* trigonal CaAs₂O₆ [P3̄1m, #162], temperature: 300: Boltzmann equation in the hybrid HSE06 direction-averaged lattice thermal conductivity κ_lat at 300 K from the HSE06 phonon BTE 17.98 W/mK, lowest directional lattice thermal conductivity at 300 K from the Boltzmann transport equation with HSE06 7.50 W/mK, lattice thermal conductivity anisotropy ratio κ_max/κ_min at 300 K (BTE, HSE06) 3.09, average phonon linewidth-to-frequency ratio at 300 K from the Boltzmann transport equation with HSE06 0.82 %, relative coherence contribution to the lattice thermal conductivity at 300 K (BTE, HSE06) 1.80 %
* monoclinic LiNiCr(PO₄)₂ [Cm, #8], temperature: 300: Boltzmann equation in the hybrid HSE06 (remark: without scattering by spins) direction-averaged lattice thermal conductivity κ_lat at 300 K from the HSE06 phonon BTE 8.00 W/mK, lowest directional lattice thermal conductivity at 300 K from the Boltzmann transport equation with HSE06 5.57 W/mK, lattice thermal conductivity anisotropy ratio κ_max/κ_min at 300 K (BTE, HSE06) 1.71
* LuV(BO3)2 [R-3], temperature: 300: Boltzmann equation in the hybrid HSE06 (remark: without scattering by spins) direction-averaged lattice thermal conductivity κ_lat at 300 K from the HSE06 phonon BTE 10.64 W/mK, lowest directional lattice thermal conductivity at 300 K from the Boltzmann transport equation with HSE06 9.53 W/mK, lattice thermal conductivity anisotropy ratio κ_max/κ_min at 300 K (BTE, HSE06) 1.17
* orthorhombic CuPd₃O₄ [Pmna, #53], temperature: 300: Boltzmann equation in the hybrid HSE06 (remark: without scattering by spins) direction-averaged lattice thermal conductivity κ_lat at 300 K from the HSE06 phonon BTE 73.97 W/mK, lowest directional lattice thermal conductivity at 300 K from the Boltzmann transport equation with HSE06 67.04 W/mK, lattice thermal conductivity anisotropy ratio κ_max/κ_min at 300 K (BTE, HSE06) 1.16
* Cs2Li2HfO4 [C2/m], temperature: 300: Boltzmann equation in the hybrid HSE06 direction-averaged lattice thermal conductivity κ_lat at 300 K from the HSE06 phonon BTE 0.76 W/mK, lowest directional lattice thermal conductivity at 300 K from the Boltzmann transport equation with HSE06 0.69 W/mK, lattice thermal conductivity anisotropy ratio κ_max/κ_min at 300 K (BTE, HSE06) 1.24, average phonon linewidth-to-frequency ratio at 300 K from the Boltzmann transport equation with HSE06 6.50 %, relative coherence contribution to the lattice thermal conductivity at 300 K (BTE, HSE06) 38.00 %
* rock salt MgO, temperature: 300, grain: 1: Boltzmann equation in the hybrid HSE06 direction-averaged lattice thermal conductivity κ_lat at 300 K from the HSE06 phonon BTE 54.38 W/mK, lowest directional lattice thermal conductivity at 300 K from the Boltzmann transport equation with HSE06 54.38 W/mK, lattice thermal conductivity anisotropy ratio κ_max/κ_min at 300 K (BTE, HSE06) 1.00, average phonon linewidth-to-frequency ratio at 300 K from the Boltzmann transport equation with HSE06 0.80 %, relative coherence contribution to the lattice thermal conductivity at 300 K (BTE, HSE06) 0.00 %, orientationally averaged lattice thermal conductivity κ_lat with grain-boundary scattering (d = 1 nm, T = 300 K, HSE06-BTE) 2.84 W/mK [measured: thermal conductivity 37.7 W/(m K) (cubic, 311 K)]
* trigonal LiAlSi₇As₂ [P3m1, #156], temperature: 300: Boltzmann equation in the hybrid HSE06 direction-averaged lattice thermal conductivity κ_lat at 300 K from the HSE06 phonon BTE 28.31 W/mK, κL along the lowest-κL direction (HSE06, 300 K) 4.30 W/mK, ratio of the largest to the smallest principal lattice thermal conductivity at 300 K calculated with the HSE06 hybrid functional 9.4, mean fractional phonon linewidth ⟨Γ/ω⟩ at T = 300 K from HSE06 0.5 %, relative coherence contribution to the lattice thermal conductivity at 300 K (BTE, HSE06) 0.47 %
* orthorhombic AlAsO₄ [Cmmm, #65], temperature: 300: Boltzmann equation in the hybrid HSE06 direction-averaged lattice thermal conductivity κ_lat at 300 K from the HSE06 phonon BTE 50.24 W/mK, κL along the lowest-κL direction (HSE06, 300 K) 26.2 W/mK, lattice thermal conductivity anisotropy ratio κ_max/κ_min at 300 K (BTE, HSE06) 2.68, average phonon linewidth-to-frequency ratio at 300 K from the Boltzmann transport equation with HSE06 0.85 %, relative coherence contribution to the lattice thermal conductivity at 300 K (BTE, HSE06) 0.65 %